DFT-PBEsol gives Hf6CN2 in P-31m a bulk modulus of 168 GPa. DFT-r2SCAN gives Zr2ScN3 in P-3m1, trigonal a bulk modulus of 246 GPa. r2SCAN+rVV10 gives Zn3Se2S in Cc, monoclinic a bulk modulus of 72 GPa. DFT-r2SCAN predicts that NaAc3Pt8 in R3m has a bulk modulus of 137 GPa.